First-principles data

compound, case, method, remark, minimum Si–Ni bond length [Å], longest Si–Ni bond length [Å], length of the Si–Si bond [Å], r(Si_surf–Cl_ads) [Å]
"clean (010) face of orthorhombic NiSi (Pnma, shortest axis b)", "surface Si atom (bonded to 4 Ni and Si, and to Cl of the adsorbate; level with the adsorbate-free surface's top heavy atom) beside intact adsorbed AlCl3, 0.89 nm⁻² coverage", r2SCAN+rVV10, "the thin slab distorts; the surface is metastable, as it has a lower form", 2.27, 2.41, 2.44, 2.29